- BaSrCeSnO6 in Pmmm: PBEsol+U (remark: doubtful: it includes the strain energy of another functional's geometry) Ba2CeSnO6–Sr2CeSnO6 mixing energy (P4/mmm endmembers as reference) 0.698 meV/atom